First-principles data

crystal	space group	system	theory	result
orthorhombic thallium pentaphosphide (TlP₅)	Pmc2₁, no. 26	at T = 300 K	DFT-r2SCAN	median speed (heat carriers along the best direction) 2.1 km/s; median lifetime (heat carriers along the best direction) 2.1 ps
tetragonal YbNi₂P₂	I4/mmm, no. 139	-	DFT-r2SCAN	formation energy -1.04 eV/atom